Task: estimate the BEEF-vdW on rescaled rev-vdW-DF2 geometries result for near-surface diffusion of F deeper into Si/Ti-terminated TiSi(210) (axes b < c < a, the most weakly bound atom of an adsorbed layer of 5.1 F atoms/nm² (5 per cell), with the others left on the surface, from its most stable site on the surface to that up to 2.15 Å deep) (remark: not checked against measurements).
Answer: effective barrier for the overall process, ZPE not included 2.22 eV

Q: What does HSE06-D3(BJ)//r2SCAN+rVV10 give for the etch step (*O)3SiF + HF(g) + NH3(g) → (*O)2SiF2 + *OH + NH3(g) (HF breaking the Si-O back bond, with NH3 as the proton's relay) on non-crystalline SiO2 with free OH at an areal density of 1.4 nm⁻² (central Si with r(Si–F) = 1.58 Å and r(Si–O) = 1.62, 1.64, 1.66 Å before reaction, scissile bond 1.66 Å, A_cell = 1.45 nm²) (remark: r2SCAN+rVV10 missed its lab check on barriers; a barrierless path may exist; a higher saddle may lie on the way; one patch of a glass that a learned potential made; one site of one small amorphous model; other bonds change too; the saddle covers only a later part of the step; the surface is metastable, as it has a lower form)?
A: The ΔE_overall (maximum of later-state minus earlier-state energy, incl. desorption) is 0.58 eV.

Q: What does HSE06-D3(BJ)//r2SCAN+rVV10 give for the ligand transfer F* + Sn(acac)2 → acac* + SnF(acac), which hands acac to a top Sn atom (originally bonded to 5 O and 1 F) on SnO2(110) (rutile, fluorinated, F coverage 9.3 nm⁻²) (1.29 nm² slab cell) (remark: r2SCAN+rVV10 missed its lab check on barriers; a higher saddle may lie on the way; a lower path may exist; a structure isn't fully relaxed; its electronic state is in doubt; sensitive to the slab's thickness; the saddle may be that of another motion)?
A: The max_(i<j) (Ej − Ei) along the reaction path, including desorption is 3.34 eV.

Q: What does rev-vdW-DF2//r2SCAN+rVV10 give for the ligand transfer F* + SiCl2(CH3)2 → Cl* + SiFCl(CH3)2, which hands Cl to a top Zn atom (originally bonded to 5 F) on ZnF2 (110) (1.65 nm² slab cell) (remark: r2SCAN+rVV10 missed its lab check on barriers; a more strongly bound state lies off this path)?
A: The max_(i<j) (Ej − Ei) along the reaction path, including desorption is 0.81 eV.

Q: What does rev-vdW-DF2//r2SCAN+rVV10 give for the reaction N-H* + WF6 → N-WF5* + HF (first ligand exchange) on TiN(111), with a full layer of NH in the places of the next N (0.93 nm² cell) (remark: r2SCAN+rVV10 missed its lab check on barriers; a higher saddle may lie on the way; a lower path may exist; the path ends above the lowest product, and the step's own rise may be far lower)?
A: The ΔE‡_overall, largest rise from any state to a subsequent one, desorption step included is 1.98 eV.

Q: What does rev-vdW-DF2//r2SCAN+rVV10 give for the ligand transfer F* + SiCl3(CH3) → Cl* + SiFCl2(CH3), which hands Cl to a top Al atom (originally bonded to 2 O and 2 F) on fluorinated α-Al2O3(0001), with 10.2 F per nm² (1.37 nm² cell) (remark: r2SCAN+rVV10 missed its lab check on barriers; a more strongly bound state lies off this path; the barrier may be largely the molecule's release from another site; the starting site has a lower form)?
A: The max_(i<j) (Ej − Ei) along the reaction path, including desorption is 0.53 eV.

Task: estimate the BEEF-vdW on rescaled rev-vdW-DF2 geometries result for migration of the S atom deeper into Ti at its (0001) surface (S areal density 1.9 nm⁻², initial state: most stable surface site, final state: most stable subsurface site no deeper than 2.15 Å) (remark: not checked against measurements; magnetic, but relaxed without spin; a whole plane shifted sideways, so it may depend on the slab's size).
Answer: effective barrier for the overall process, ZPE not included 1.76 eV

Task: estimate the rev-vdW-DF2//r2SCAN+rVV10 result for the ligand transfer F* + BCl3 → Cl* + BFCl2, which hands Cl to the added Zr atom (originally bonded to 6 F) on β-ZrF4(100) slab with one ZrF4 unit added (1.54 nm² slab cell) (remark: r2SCAN+rVV10 missed its lab check on barriers; a more strongly bound state lies off this path).
Answer: max_(i<j) (Ej − Ei) along the reaction path, including desorption 0.19 eV

Q: What does BEEF-vdW on rescaled rev-vdW-DF2 geometries give for inward diffusion of O at the Pd(111) surface (the most weakly bound atom of an adsorbed layer of 10.1 O atoms/nm² (6 per cell), with the others left on the surface, from its most stable site on the surface to that up to 2.15 Å deep) (remark: not checked against measurements; the highest saddle may be that of a move along the surface; the saddle leads to a state with another adatom moved)?
A: The effective barrier for the overall process, ZPE not included is 0.55 eV.

Q: What does rev-vdW-DF2//r2SCAN+rVV10 give for the etch step (*N)2(*NH)SiCl + HCl(g) + H2O(g) → (*N)(*NH)SiCl2 + *NH + H2O(g) (HCl breaking the Si-N back bond (to *N), with H2O as the proton's relay) on NH2/NH-terminated β-Si3N4(0001) (6.0 NH2/nm², 6.0 NH/nm²) (A_cell = 1.50 nm²) (remark: r2SCAN+rVV10 missed its lab check on barriers; a better way to the gas may need less; a higher saddle may lie on the way; a proton is already shared or passed in the adsorbed state)?
A: The ΔE_overall (maximum of later-state minus earlier-state energy, incl. desorption) is 3.50 eV.

Task: estimate the r2SCAN+rVV10 result for the etch step (*As)2(*AsH)GaF → the surface without it + GaF(g) (GaF leaving; once the site has reacted with 1 HF) on bare GaAs(110) (1.35 nm² cell) (remark: not checked against measurements; a spin crossing wasn't calculated; it's only for a move to another site; the saddle may be that of another motion).
Answer: ΔE_overall (maximum of later-state minus earlier-state energy, incl. desorption) 2.73 eV

Task: estimate the r2SCAN+rVV10 on rescaled rev-vdW-DF2 geometries result for outward diffusion of O at the Ru(0001) surface (the most weakly bound atom of an adsorbed layer of 10.5 O atoms/nm² (6 per cell), with the others left on the surface, from its most stable site up to 2.15 Å deep to that on the surface) (remark: not checked against measurements).
Answer: effective barrier for the overall process, ZPE not included 1.47 eV